First-principles data

Within r²SCAN on an unrelaxed geometry taken from a crystal, gaseous Ni(hfac)2(thf)2 (from the crystal with space group P42/mnm, 2 formula units per primitive cell) is found to have an energy of the S = 0 state relative to the S = 1 state of 178 kJ/mol. Co on In's site in bixbyite In2O3 (Ia-3) (charge +1, spin 1/2, on the In site with 6 O at a mean 2.18 Å, about S6 symmetry, nucleus: O with 1 Co at 1.94 Å and 3 In at 2.22 to 2.27 Å, 1.94 Å from the atom with the most spin, mean of 6 alike) was studied in r²SCAN on HSE06 geometries, where its ¹⁷O NQCC equals -5.35 MHz and its integrated spin magnetization in the atom's Voronoi volume equals -0.013 electrons. The reaction Al-O + H2O → Al-OH + H-O of one molecule with one Al-O bond in a-Al2SiO5 (at one 1.8 Å bond picked as typical, with the attacked Al bonded to 4 O, and the leaving O to 3 Al at angles of 123° and 127° to the bond) was studied in transition-state theory on r²SCAN+rVV10 (remark: not checked against measurements; a learned potential made the glass; other bonds change too; the attacked bond doesn't fully break; no tunnelling or back reaction), where its log₁₀ A (pre-exponential factor A in s⁻¹, with zero-point correction, 25 °C) equals 14.2, its log₁₀ A (pre-exponential factor A in s⁻¹, with zero-point correction, 400 °C) equals 13.8 and its log₁₀ A (pre-exponential factor A in s⁻¹, with zero-point correction, 900 °C) equals 13.7. Within LAK on r²SCAN geometries, a Ga atom (bonded to 5 O; 2.74 Å from the defect) at interstitial H (charge -1; as a hydroxyl; nearest metals Zn at 2.3 Å, In at 2.6 Å, Ga at 2.7 Å, In at 2.8 Å and Ga at 2.8 Å) in amorphous In-Ga-Zn oxide (In:Ga:Zn = 1:1:4) (remark: such values missed their lab check; a learned potential made the glass; it may ionize in a larger cell; metals trap two of the electrons, and in HSE06 such forms are almost never as stable as charge +1) is found to have a ⁷¹Ga quadrupolar coupling constant C_Q of 21.5 MHz. an adatom of H on free-standing monolayer GaSe was studied in HSE06 (remark: the same atoms are lower as another defect; such values missed their lab check), where its E(+/-) - E_VBM equals 1.80 eV, its E_CBM - E(+/-) equals 1.04 eV and its Fermi-level position of the +1/-1 charge-state transition, with the vacuum level as zero equals -4.51 eV. a short-circuited Rh(110)/Hf0.5Zr0.5O2(001)/Rh(110) capacitor with a polar Pca2_1 film (8 cation planes thick, ordered alloy, fcc Rh strained to fit the film, abrupt single-domain model, polarization counted from cubic fluorite, polarized from bottom to top, with one O moved from the film's outermost layer into the electrode at the top interface, one per 79 Å², neutral cell) was studied in r²SCAN+rVV10 (remark: not checked against measurements), where its defect-induced change in total Bader electron population of the bottom electrode's host atoms equals 0.09, its excess Bader electron count due to the defect, summed over the top electrode's own atoms equals -0.32, its Bader charge of the moved O equals -0.86 e and its depth of the moved O past the electrode's first metal plane equals 0.77 Å. An O atom (bonded to 2 In and 2 Zn; 3.11 Å from the defect) at interstitial H (charge -1; as a hydroxyl; nearest metals Ga at 2.4 Å, Zn at 2.6 Å, Zn at 2.6 Å, In at 2.8 Å and Ga at 2.9 Å) in amorphous oxide with a metal composition of In:Ga:Zn = 2:2:1 was studied in r²SCAN (remark: such values missed their lab check; a learned potential made the glass; it may ionize in a larger cell; metals trap two of the electrons, and in HSE06 such forms are almost never as stable as charge +1; the sign means little, as η is near 1), where its ¹⁷O quadrupole coupling constant (C_Q) equals -1.62 MHz and its EFG asymmetry parameter η equals 0.93. Within transition-state theory with Eckart tunneling on PW6B95-D3(BJ)//ωB97X-D3(BJ), the abstraction reaction Ti(CH3)Cl3 + H → Ti(CH3)Cl2 + HCl in the gas phase (remark: not checked against measurements; a far lower saddle may exist) is found to have a log₁₀ of the rate coefficient in cm³ molecule⁻¹ s⁻¹ at 100 °C in the high-pressure limit of -10.9, a log₁₀ of the rate coefficient in cm³ molecule⁻¹ s⁻¹ at 200 °C in the high-pressure limit of -10.7, a log₁₀ of the rate coefficient in cm³ molecule⁻¹ s⁻¹ at 300 °C in the high-pressure limit of -10.6 and a log₁₀ of the rate coefficient in cm³ molecule⁻¹ s⁻¹ at 400 °C in the high-pressure limit of -10.5. Ir (#225) (in shear on (110) along [001], other stresses relaxed) was studied in r²SCAN (remark: past the first instability in r2SCAN), where its minimum acoustic wave modulus ρv_min² (14% shear strain) equals 70.6 GPa and its minimum acoustic wave modulus ρv_min² (21% shear strain) equals -7.6 GPa. the aqueous species Sn(H3SiO4)(OH)5²⁻ (octahedral, singlet, ligand bound by 1 O, protonated at O ×3; ligand, in any protonation state: silicate) was studied in B3LYP-D4/C-PCM with no outer waters, where its highest vibrational wavenumber in the harmonic approximation equals 3818 cm-1. AgCdSb (#216) (r2SCAN structure) was studied in HSE06 + Boltzmann transport with a constant mean free path (remark: not checked against measurements; without dispersion, so weakly bound layers or chains may lie too far apart), where its transverse orbital magnetoresistance Δρ/ρ at Bλ = 100 T nm (averaged over three axes) equals 1.5 %, its transverse orbital magnetoresistance Δρ/ρ at Bλ = 1000 T nm (averaged over three axes) equals 46 %, its orbital Δρ/ρ (B ∥ I, three-axis average, Bℓ = 100 T nm) equals 1.3 % and its orbital Δρ/ρ (B ∥ I, three-axis average, Bℓ = 1000 T nm) equals 19 %. Within HSE06, S on O's site in alpha-Al2O3 (R-3c) (net spin 0 μB at charge +2 and 1 μB at charge +1) (remark: one charge is never the lowest (negative U); a lower electronic state was found; one vibration describes it poorly; such barriers missed their lab check, and real ones can be far lower) is found to have a classical barrier for electron capture at charge state +2 (configuration-coordinate diagram) of 1.65 eV, a Marcus activation energy for electron capture by the defect in charge state +2 of 0.99 eV, an E_b,p (classical, CC diagram, q = +1 before capture) of 0.07 eV and a Marcus-theory energy barrier to hole capture, initial charge +1 of 0.09 eV. The reaction O-H* + MoO2Cl2 → O-MoO2Cl* + HCl on silicon (100)-(2×1) surface in which every dimer carries one OH group and one hydrogen atom (OH always on the same side of the row) (1.18 nm² cell) was studied in optB88-vdW//r²SCAN+rVV10 (remark: not checked against measurements), where its ΔE_r for forming the adsorbed products from the non-interacting reactants equals -0.40 eV, its reaction energy from the separated reactants to the separated products equals -0.27 eV and its energy of desorption of the volatile product equals 0.14 eV. the gas-phase reaction ZrEt4 + H2O → ZrEt3(OH) + C2H6 was studied in r²SCAN-D4//PBE0-D3(BJ) (remark: not checked against measurements), where its heat of reaction at 298 K (ΔH, negative if exothermic) equals -196.2 kJ mol⁻¹. the aqueous conversion of [Ti(C3H4O3)(OH)2(H2O)2] (distorted octahedral, singlet, ligand bound by 1 alcohol O and 1 carboxyl O) to [Ti(C3H4O3)(OH)2(H2O)] (trigonal bipyramidal, singlet, ligand bound by 1 alcohol O and 1 carboxyl O) (balanced by liquid water; ligand, in any protonation state: L-lactate) was studied in PBE0-D3(BJ)/SMD//B3LYP-D4 with no outer waters (remark: not checked against measurements), where its standard Gibbs free energy change at 25 °C equals 1.9 kJ mol⁻¹. Within r²SCAN-D4/SMD//B3LYP-D4 with no outer waters and a literature proton hydration energy, the aqueous half-reaction [AsO(OH)3] + 2 e⁻ ⇌ [AsO2(OH)]²⁻ + H2O (remark: the same calculation in ωB97M-V/SMD missed its lab check; the method's mean absolute error on like measurements is 0.26 V) is found to have a standard half-cell reduction potential versus SHE of -0.55 V. Within harmonic transition-state theory on r²SCAN+rVV10//rev-vdW-DF2, the reaction cyclo[CH2CHCHCHCHCH]* → C6H6* + H* on Co(0001) (remark: the same calculation in rev-vdW-DF2 missed its lab check on barriers) is found to have a log10 of the forward rate constant in s⁻¹ at 200 °C of 9.4, a log10 of the forward rate constant in s⁻¹ at 300 °C of 10.1, a log10 of the forward rate constant in s⁻¹ at 400 °C of 10.6 and a log10 of the backward rate constant in site⁻¹ s⁻¹ at 300 °C and unit coverages of 3.5. Within LAK on r²SCAN geometries, an O vacancy (charge +1; the missing O was bonded to 4 Ga; nearest metals Ga at 1.7 Å, Ga at 2.1 Å, Ga at 2.2 Å, Ga at 2.3 Å and Ga at 3.3 Å) in amorphous Ga2O3 (remark: not checked against measurements; a learned potential made the glass; this form is never the stable one in HSE06) is found to have a standard deviation σ of the entire In, Ga and H hyperfine pattern in ESR of 110.7 mT, a square root of the second central moment of the full EPR spectrum due to In, Ga and H hyperfine interactions without the nucleus contributing most of 6.9 mT and a participation ratio (PR) of the spin density as a fraction of a roughly 180-atom cell of 0.030. the H-transfer step from adsorbed CHNH to the W(110) surface, CHNH* → CNH* + H* was studied in optB88-vdW//rev-vdW-DF2 (remark: the same calculation in rev-vdW-DF2 missed its lab check), where its energy barrier for the surface reaction from the adsorbed initial state equals 1.18 eV. the gas-phase electron-impact dissociative ionization Mo(CO)2(PH3) + e⁻ → PH3⁺ + Mo(CO)2 + 2e⁻ was studied in CCSD(T)//ωB97X-D3(BJ) (remark: not checked against measurements; some of this molecule's thresholds have a large triples correction; a ground state's spin is unsure), where its thermodynamic threshold energy at 0 K equals 11.79 eV. the gas-phase reaction GaH2(SiH3) → GaH2 + SiH3 was studied in a collision-limit estimate on ωB97M-V//PBE0-D3(BJ) (remark: not checked against measurements), where its log10 of the upper-bound first-order rate constant (s⁻¹) in the high-pressure limit at 200 °C equals -14.9, its log10 of the upper-bound first-order rate constant (s⁻¹) in the high-pressure limit at 300 °C equals -9.3 and its log10 of the upper-bound first-order rate constant (s⁻¹) in the high-pressure limit at 400 °C equals -5.5. Within HISS, phosphorus substituting for silicon with added hydrogen close to the interface between SiO2 and Si(001) (3.7 Å into the Si from interface 1) (remark: one site in one model; a metastable level in HSE06; its depth differs with its charge; the same calculation in HSE06 missed its lab check) is found to have an E(+2/+1) − E_V, with E_V of Si of 0.37 eV and an E(+1/0) − E_V, with E_V of Si of 0.41 eV. A suspended (111)-oriented film, 1.08 nm in thickness, of RhSi (#198) (16 atomic layers, unlike faces with the top one Rh-terminated and cut 0.81 Å above the next Si layer, 300 K, current along [10-1]) was studied in PBEsol + non-self-consistent spin-orbit coupling on rescaled r²SCAN geometries (remark: not checked against measurements), where its ballistic conductance per unit width at E − E_F = -0.2 eV equals 2.76 G₀/nm, its ballistic conductance per unit width at E − E_F = -0.1 eV equals 3.25 G₀/nm, its ballistic conductance per unit width at E − E_F = +0.1 eV equals 1.81 G₀/nm and its ballistic conductance per unit width at E − E_F = +0.2 eV equals 1.25 G₀/nm. Within RPBE//rev-vdW-DF2, the reaction SiOC(CH3)(CHC(CH3)(O))* → acac* + Si* on Si-terminated IrSi(011) (axes b < a < c) (acac: acetylacetonate) is found to have an energy barrier for the surface reaction from the adsorbed initial state of 0.58 eV. Within GGA-PBEsol, W_5 cluster on monolayer WSe2 (lowest form found, unreacted with the surface) (remark: the same calculation in r2SCAN+rVV10 missed its lab check) is found to have an energy per atom relative to the bulk metal of 3.71 eV and a per-atom atomization energy of the supported cluster, to free atoms and the bare surface of 5.44 eV. Within r²SCAN with semicore states, a Ga atom (bonded to 5 O at 1.86 to 2.13 Å) in amorphous oxide with a metal composition of In:Ga:Zn = 3:1:1 (defect-free, quenched sample 1) (remark: such values missed their lab check; a learned potential made the glass) is found to have a ⁷¹Ga quadrupolar coupling constant C_Q of 12.7 MHz. A neutral Ge atom on Si's site in clean Si(001)-2x1 (2.36 nm² cell) was studied in r²SCAN+rVV10, where its mean Ge–host bond length ⟨d⟩ at a site in the outermost atomic layer equals 2.46 Å, its bond length averaged over all bonds from a second-atomic-layer Ge atom to the host lattice equals 2.42 Å, its mean length of the Ge atom's bonds to the host (in the third atomic layer (between the dimer rows)) equals 2.42 Å, its mean length of the Ge atom's bonds to the host (in the third atomic layer (under a dimer row)) equals 2.41 Å, its mean length of the Ge atom's bonds to the host (in the fourth atomic layer (between the dimer rows)) equals 2.42 Å and its mean length of the Ge atom's bonds to the host (in the fourth atomic layer (under a dimer row)) equals 2.38 Å. Within rev-vdW-DF2, the reaction Ni(dmap)* → Ni(CH3N(CH3)CH2C(CH3)O)* + H* on Si-terminated NiSi2(111) (dmap: 1-dimethylamino-2-propoxide) (remark: this method missed its lab check; the barrier may be too low, as DFT didn't follow the whole path) is found to have an energy barrier for the surface reaction from the adsorbed initial state of 1.47 eV. A Ga atom (with a share of the trapped electrons; neighbours O at 1.84, 1.88 and 2.00 Å; nearest metal Zn at 2.49 Å; 2.49 Å from the defect) at interstitial H (charge -1; as a hydroxyl; nearest metals Ga at 2.5 Å, Ga at 2.5 Å, Zn at 2.6 Å, Zn at 2.7 Å and Ga at 3.1 Å) in amorphous Ga-Zn-O with Ga:Zn = 2:1 was studied in r²SCAN ΔSCF (remark: not checked against measurements; a learned potential made the glass; metals trap two of the electrons, and in HSE06 such forms are almost never as stable as charge +1; includes a lasting rearrangement of the glass; without the cell's charged background, about 0.2 eV higher per unit of positive charge), where its Ga 2p binding energy relative to the average for gallium in the defect-free film equals -0.34 eV. Substitutional Li on the Be site in alpha-BeO (in its lowest form at each charge) was studied in DD-r²SCAN (remark: not checked against measurements), where its lowest eigenvalue of the elastic dipole tensor in charge state +1, with the Fermi level at the VBM (positive for lattice expansion) equals 7.9 eV, its elastic dipole tensor, middle principal component, q = +1, E_F at VBM, positive if the defect expands the lattice equals 11.6 eV and its maximum eigenvalue of the elastic dipole tensor P_ij for q = +1 and E_F = E_VBM (positive = expansive) equals 12.3 eV. Within transition-state theory on optB88-vdW//r²SCAN+rVV10, the reaction O-H* + HfCl4 → O-HfCl3* + HCl at a full inhibitor layer of bis(dimethylamino)dimethylsilane (bound by SiMe2(NMe2)2 + H* → SiC4H12N* + C2H7N; 0.7 per nm²) on methylated amorphous SiO2 as a model for SiOCH, with 2.8 Si–CH3 nm⁻² and 1.4 OH nm⁻² (1.45 nm² cell, gas at 10 Pa) (remark: not checked against measurements; one patch of a glass that a learned potential made; the slab may have a lower form; with estimated vibrations) is found to have a log10 of the net rate per site in s⁻¹ at 150 °C, ignoring competing reactions of -0.1, a log10 of the net rate per site in s⁻¹ at 250 °C, ignoring competing reactions of -0.1 and a log10 of the net rate per site in s⁻¹ at 350 °C, ignoring competing reactions of -0.1. Within ωB97X-D3(BJ), the Si(OCH3)3(CH2CH2CH3)···SiF(OSiH3)3 reactant complex on the gas-phase pathway to SiF(OCH3)2(CH2CH2CH3) + Si(OCH3)(OSiH3)3 (singlet; second reactant: a molecular model of a fluoride; surface modeled: silica) is found to have a silicon–oxygen distance for the bond that the reaction cleaves of 1.65 Å, a MBO of the Si–O bond that breaks in the reaction of 1.08, a silicon–fluorine distance for the bond that the reaction cleaves of 1.59 Å, a MBO of the Si–F bond that breaks in the reaction of 1.17, a Si–F distance (bond formed in the reaction) of 3.89 Å and a Mayer bond order of the new Si–F bond made by the reaction of 0.00.